DFT results

formula	space group	theory	formation energy per atom [eV atom⁻¹]	measured
Mg4GeTe3S2	Cm	MACE-MPA-0 (machine-learned potential)	-0.8	-
Ni2GeO4	Fd-3m	PBEsol	-1.1	-
Mg$_{2}$YCu$_{2}$	I4/mmm, no. 139	r²SCAN+rVV10	-0.1	-
ZrSnSe$_{3}$Te	P3m1, no. 156	r²SCAN+rVV10	-0.9	-
WPt$_{5}$	P-62m, no. 189	r²SCAN	-0.2	-
Rb2Li2ThO4	C2/m	PBEsol	-2.3	-
ordered Sn$_{0.2}$Si$_{0.8}$C	I-4, no. 82	PET-OMAD-S (machine-learned potential)	0.0	-
Ta$_{2}$GaSi	R3m, no. 160	RPA@r²SCAN	0.0	-
Ti$_{4}$Ru$_{3}$Ag	Pmmm, no. 47	PET-OMat-S (machine-learned potential)	-0.5	-
Lu$_{6}$AlGaN$_{2}$	Fm-3m, no. 225	optB88-vdW	-1.0	-
NiCo$_{2}$Al$_{3}$	P4/mmm, no. 123	r²SCAN	-0.6	-
TiSn$_{2}$S$_{3}$Se$_{3}$	P3m1, no. 156	vdW-DF3-opt1	-0.7	-
Cd4BrCl7	Pm	HSE06+D3(BJ)	-1.3	-
Y$_{3}$GaSe$_{2}$	Immm, no. 71	r²SCAN	-1.7	-
primitive mixed CuAu Cu$_{2}$ZnSnSe$_{4}$	-	MACE-MPA-0 (machine-learned potential)	-0.4	Cu2ZnSnSe4 (I-4): formation enthalpy -391.91 kJ/mol (298 K, calorimetry from elements)
RhBiS	P2$_{1}$3, no. 198	PET-OMat-S+D3(BJ) (machine-learned potential)	-0.5	-
BaSrMo$_{2}$O$_{8}$	I-4m2, no. 119	PBEsol	-2.6	-
HfNbZnIn	P4mm	mBEEF	-0.1	-
Sc$_{2}$InAl$_{2}$N$_{5}$	R3m, no. 160	r²SCAN+D3(BJ)	-1.4	-
ScNbC2	R-3m	PBEsol	-0.7	-
NbCo4Al	F-43m	PBEsol	-0.3	-
Ba$_{2}$MgCdAu$_{4}$Zn$_{2}$	C222, no. 21	optPBE-vdW	-0.6	-
CaMg$_{2}$Hg$_{2}$	I4/mmm, no. 139	HSE06	-0.4	-
TiSi$_{2}$C$_{3}$	P3m1, no. 156	r²SCAN	-0.3	-